Task: estimate the DFT (r2SCAN) result for La4ZnGaO [Cmcm].
Answer: plasma frequency 2.47 eV, root-mean-square Fermi velocity 2.88 ×10⁵ m/s, λ × ρ0 25.1 ×10⁻¹⁶ Ω m², minimum unscreened plasma frequency 2.26 eV, maximum plasma frequency 2.80 eV and best-axis ρλ 20.7 ×10⁻¹⁶ Ω m²

Task: estimate the DFT (r2SCAN) result for Ca3Pd2Si2 [Pbcm].
Answer: plasma frequency 2.44 eV, root-mean-square Fermi velocity 3.90 ×10⁵ m/s, λ × ρ0 34.8 ×10⁻¹⁶ Ω m², minimum unscreened plasma frequency 1.03 eV, maximum plasma frequency 3.51 eV and best-axis ρλ 18.2 ×10⁻¹⁶ Ω m²

Q: What does DFT (r2SCAN) give for YMg3Ag2 [C2/m]?
A: The plasma frequency is 4.33 eV, the root-mean-square Fermi velocity is 5.32 ×10⁵ m/s, the λ × ρ0 is 15.5 ×10⁻¹⁶ Ω m², the minimum unscreened plasma frequency is 3.52 eV, the maximum plasma frequency is 5.41 eV and the best-axis ρλ is 10.5 ×10⁻¹⁶ Ω m².

Q: What does DFT (r2SCAN) give for BaPdO2 [P4/mmm]?
A: The plasma frequency is 2.89 eV, the root-mean-square Fermi velocity is 3.74 ×10⁵ m/s, the λ × ρ0 is 29.7 ×10⁻¹⁶ Ω m², the minimum unscreened plasma frequency is 1.03 eV, the maximum plasma frequency is 3.47 eV and the best-axis ρλ is 22.4 ×10⁻¹⁶ Ω m².